compound; space group; system; theory; remark; result
tetragonal Ag2ScSn; #123; -; DFT (r2SCAN); -; "density of states within about 0.2 eV of the Fermi level 0.548 states/eV per atom; mean Fermi velocity 5.553 10⁵ m/s; Drude plasma energy (mean over directions) 5.198 eV; Drude plasma energy (in the basal plane) 5.016 eV; Drude plasma energy (along c) 5.543 eV; resistivity times mean free path, ρλ (mean over directions) 12.71 10⁻¹⁶ Ω m²"
tetragonal cobalt disilicide; #140; -; HSEsol; -; density of states within about 0.2 eV of the Fermi level 0.236 states/eV per atom
orthorhombic Ni2AgIn3; #65; -; DFT (LDA); -; density of states within about 0.2 eV of the Fermi level 0.508 states/eV per atom
rhombohedral AuInSe2; #160; -; HLE17; -; "density of states within about 0.2 eV of the Fermi level 0.166 states/eV per atom; mean Fermi velocity 2.137 10⁵ m/s"
CaCdSi; P4/nmm; -; hybrid DFT (HSE06); -; density of states within about 0.2 eV of the Fermi level 0.143 states/eV per atom
hexagonal Zr4In3; #191; -; optB88-vdW; -; density of states within about 0.2 eV of the Fermi level 0.417 states/eV per atom
orthorhombic NbWSbP; #44; in the unit cell of NbWAsP; DFT (PBEsol); -; "density of states within about 0.2 eV of the Fermi level 0.368 states/eV per atom; mean Fermi velocity 5.191 10⁵ m/s; Drude plasma energy (mean over directions) 4.349 eV; resistivity times mean free path, ρλ (mean over directions) 15.26 10⁻¹⁶ Ω m²"
tetragonal Ti3Mo2Cu; #123; -; DFT (PBEsol); -; "density of states within about 0.2 eV of the Fermi level 1.092 states/eV per atom; Drude plasma energy (mean over directions) 5.058 eV; Drude plasma energy (in the basal plane) 5.493 eV; Drude plasma energy (along c) 4.053 eV; resistivity times mean free path, ρλ (mean over directions) 7.696 10⁻¹⁶ Ω m²; resistivity times mean free path, ρλ (in the basal plane) 6.517 10⁻¹⁶ Ω m²"
cubic Sn7C; #215; -; HSEsol; -; density of states within about 0.2 eV of the Fermi level 0.168 states/eV per atom
V6Pd2CuAu; Amm2; -2% uniaxial strain along [001]; DFT (r2SCAN); -; "density of states within about 0.2 eV of the Fermi level 0.806 states/eV per atom; energy relative to the unstrained cell 1.330 meV/atom; uniaxial stress, positive in tension -1.819 GPa"
tetragonal CaCo2Si2; #139; +2.4% isotropic strain within the (001) plane; BEEF-vdW; -; "density of states within about 0.2 eV of the Fermi level 0.590 states/eV per atom; energy relative to the unstrained cell 12.51 meV/atom; mean in-plane stress, positive in tension 5.117 GPa"
hexagonal Ti3Ir2NiAl3; #189; +3% isotropic strain within the (0001) plane; hybrid DFT (HSE06); -; "density of states within about 0.2 eV of the Fermi level 0.149 states/eV per atom; energy relative to the unstrained cell 30.27 meV/atom; mean in-plane stress, positive in tension 10.41 GPa"
tetragonal ZnSnBi2; #122; -; DFT (LDA); -; "density of states within about 0.2 eV of the Fermi level 0.116 states/eV per atom; shear modulus (Hill average) 19.65 GPa; Young's modulus (Hill average) 51.29 GPa; elastic constant C11 60.91 GPa; elastic constant C12 35.60 GPa; elastic constant C13 34.73 GPa"
SnAgGe; F-43m; on the lattice of SnPtGe; DFT (LDA); -; density of states within about 0.2 eV of the Fermi level 0.512 states/eV per atom
BaMgIn3; I-4m2; -1% biaxial strain in the (001) plane; r²SCAN-L; -; "density of states within about 0.2 eV of the Fermi level 0.312 states/eV per atom; mean in-plane stress, positive in tension -0.775 GPa"
rhombohedral AuIn2Sn2Sb; #166; -; DFT (PBEsol); doubtful; density of states within about 0.2 eV of the Fermi level 0.398 states/eV per atom
Ta5Cr; P4/mmm; -; mBEEF; -; density of states within about 0.2 eV of the Fermi level 1.220 states/eV per atom
orthorhombic ordered Sn0.25Si0.75; #63; -3% isotropic strain within the (001) plane; DFT (PBEsol); -; "density of states within about 0.2 eV of the Fermi level 0.134 states/eV per atom; energy relative to the unstrained cell 18.77 meV/atom; mean in-plane stress, positive in tension -4.092 GPa"
orthorhombic FeRhNi4; #38; -; DFT (r2SCAN); -; "density of states within about 0.2 eV of the Fermi level 0.765 states/eV per atom; spin polarisation near the Fermi level -66.95 %; largest spin moment on one atom 3.176 μB"
monoclinic B4N2AsP; #6; -; DFT (r2SCAN); -; density of states within about 0.2 eV of the Fermi level 0.012 states/eV per atom
α-tin; #227; +0.5% isotropic strain within the (110) plane; LAK; -; "density of states within about 0.2 eV of the Fermi level 0.039 states/eV per atom; energy relative to the unstrained cell 0.466 meV/atom; mean in-plane stress, positive in tension 0.378 GPa"
tetragonal Fe5NiGa2; #139; -3% isotropic strain within the (100) plane; vdW-DF-cx; -; "density of states within about 0.2 eV of the Fermi level 0.751 states/eV per atom; spin polarisation near the Fermi level -37.94 %; largest spin moment on one atom 2.353 μB"
rhombohedral FrPtF6; #166; +2% isotropic strain within the (0001) plane; DFT (r2SCAN); -; "density of states within about 0.2 eV of the Fermi level 1.722 states/eV per atom; energy relative to the unstrained cell 1.047 meV/atom; mean in-plane stress, positive in tension 0.326 GPa"
trigonal Ta2WMo2C5; #156; -; WC; -; density of states within about 0.2 eV of the Fermi level 0.430 states/eV per atom
cubic MgTiNi2; #225; in the unit cell of MgZrNi2; hybrid DFT (HSE06); -; "density of states within about 0.2 eV of the Fermi level 0.216 states/eV per atom; spin polarisation near the Fermi level 99.97 %; largest spin moment on one atom 0.992 μB"
TiRh2In; Fm-3m; -; DFT (PBEsol); -; "density of states within about 0.2 eV of the Fermi level 0.932 states/eV per atom; mean Fermi velocity 2.436 10⁵ m/s"
tetragonal YbNi2Si2; #139; +1.5% isotropic strain within the (100) plane; OFR2; -; "density of states within about 0.2 eV of the Fermi level 0.591 states/eV per atom; energy relative to the unstrained cell 4.566 meV/atom; mean in-plane stress, positive in tension 3.373 GPa"
tetragonal TiZr2Si2; #127; -; WC; -; density of states within about 0.2 eV of the Fermi level 1.012 states/eV per atom
Sn4CdTe5; I4/m; -; DFT (r2SCAN); -; "density of states within about 0.2 eV of the Fermi level 0.105 states/eV per atom; shear modulus (Hill average) 24.50 GPa; Young's modulus (Hill average) 62.14 GPa; Poisson's ratio (Hill average) 0.268; longitudinal speed of sound in a polycrystal 3.457 km/s; transverse speed of sound in a polycrystal 1.945 km/s"
trigonal SrYZn2Ga2; #164; -; DFT (r2SCAN); -; "density of states within about 0.2 eV of the Fermi level 0.364 states/eV per atom; Drude plasma energy (mean over directions) 3.845 eV; Drude plasma energy (in the basal plane) 4.046 eV; Drude plasma energy (along c) 3.406 eV; resistivity times mean free path, ρλ (mean over directions) 20.67 10⁻¹⁶ Ω m²; resistivity times mean free path, ρλ (in the basal plane) 18.97 10⁻¹⁶ Ω m²"
orthorhombic CaLa2PtAl3Ge2; #38; -; r²SCAN+SOC; -; density of states within about 0.2 eV of the Fermi level 0.422 states/eV per atom
tetragonal Y2AgCu; #123; -; hybrid DFT (HSE06); -; "density of states within about 0.2 eV of the Fermi level 0.519 states/eV per atom; mean Fermi velocity 5.955 10⁵ m/s; shear modulus (Hill average) 33.07 GPa; Young's modulus (Hill average) 85.21 GPa; elastic constant C11 112.1 GPa; elastic constant C12 42.68 GPa"